First-principles data

Within r²SCAN+rVV10, the ligand transfer F* + AlCl(CH3)2 → Cl* + AlF(CH3)2, which hands Cl to a top Ca atom (originally bonded to 7 F) on CaF2(111) surface (1.52 nm² surface cell) is found to have a length of the newly formed Cl-Ca bond in the product of 2.82 Å.